Computed values

Within DFT-r2SCAN, AsAuSb$_{2}$ [#166] is found to have a reflectivity at 450 nm of 87 %, a reflectivity at 550 nm of 87 %, a reflectivity at 633 nm of 88 % and a reflectivity at 650 nm of 88 %.
Within r2SCAN+rVV10, RbLiHg2Br6 [P1] is found to have an average partial charge on rubidium by Bader partitioning of 0.86 e, an average partial charge on lithium by Bader partitioning of 0.91 e, an average partial charge on mercury by Bader partitioning of 0.72 e and an average partial charge on bromine by Bader partitioning of -0.54 e.
Within DFT-r2SCAN, Y$_{2}$Zr$_{4}$Al$_{3}$C$_{3}$ (yttrium zirconium aluminum carbide) [#15] is found to have a V/N of 18.2 A^3/atom.
Within r2SCAN+U+rVV10 shifted to the HSE06 gap, F$_{11}$OV$_{3}$ [#2] is found to have a zero-frequency electronic refractive index of 1.76, an optical permittivity ε$_{opt}$ of 3.09, a refractive index at 589 nm of 1.80, a long-wavelength birefringence of 0.214, a birefringence Δn at 589 nm of 0.227 and an Abbe value of 25.
Within DFT-r2SCAN, Ba3NF3 [P21/m] is found to have an average electron effective mass of 0.71 mₑ.
Within DFT-r2SCAN, the Fe-Pd-Ga compound FePdGa$_{2}$ [#123] is found to have a Fe 3d PDOS per atom integrated over occupied states of 6.9, an E$_{F}$-referenced center of mass of the occupied Fe 3d partial DOS of -1.99 eV, a Pd 4d PDOS per atom integrated over occupied states of 9.3, an E$_{F}$-referenced center of mass of the occupied Pd 4d partial DOS of -3.67 eV, a Ga 4s PDOS per atom integrated over occupied states of 1.0 and an E$_{F}$-referenced center of mass of the occupied Ga 4s partial DOS of -7.64 eV.
the Nb-Al compound Nb$_{8}$Al [#69] was studied in DFT-r2SCAN, where its ε″ (interband, 0.5 eV) equals 188, its ε″ (interband, 0.75 eV) equals 114, its ε″ (interband, 1 eV) equals 75, its ε″ (interband, 1.25 eV) equals 51, its ε″ (interband, 1.5 eV) equals 34 and its ε″ (interband, 2 eV) equals 21.
Within r2SCAN+rVV10, CeBr$_{3}$ (cerium bromide) [#63] is found to have a V/N of 30.1 A^3/atom.
Within r2SCAN+U+rVV10, MnGaCl5 [C2/c] is found to have an average spin moment per Mn atom including induced moments of 5 μB.
Li$_{2}$NaPSe$_{4}$ [#121] was studied in DFT-r2SCAN, where its E_above_hull equals 0.0 meV/atom, its cohesion energy equals 3.14 eV per atom and its density ρ equals 3.41 g/cc.
ordered Ge$_{0.75}$Si$_{0.25}$ [#115] was studied in DFT-r2SCAN, where its bulk modulus B$_{0}$ equals 78 GPa.
Tl$_{5}$AcS$_{4}$ (thallium actinium sulfide) [#12] was studied in DFT-r2SCAN, where its r²SCAN bandgap excluding SOC equals 0.86 eV.